Simulation summary

TaNbB (space group Cmcm, #63) by derived from Eliashberg theory (on r2SCAN's linear response, with PBEsol's spin-orbit correction) => thermodynamic critical magnetic field at 0 K 0 mT
Sc2SbTe (space group P6_3/mmc, #194) by Eliashberg theory (on r2SCAN's linear response, with PBEsol's spin-orbit correction) => thermodynamic critical magnetic field at 0 K 0 mT
Sc4Sb3S (space group Cmmm) by Eliashberg theory (on r2SCAN's linear response, with PBEsol's spin-orbit correction) => thermodynamic critical magnetic field at 0 K 0 mT